Computed values

crystal	system	theory	remark	deuterium kinetic isotope effect (k_H/k_D) for the backward reaction at 125 °C	deuterium kinetic isotope effect (k_H/k_D) for the backward reaction at 400 °C
host Ga-O bond close to the interface of an amorphous Al₂O₃ film on amorphous InGaZn₄O₇	0.3 Å into the amorphous InGaZn4O7 from interface 1, total charge 0, reaction: Ga-O + H2 → Ga-H + H-O	r2SCAN + harmonic transition-state theory	one path at one site in one model; an end point may not be fully relaxed; the products have a lower arrangement; only H's modes are counted; no tunnelling; not checked against measurements	3.5	2.4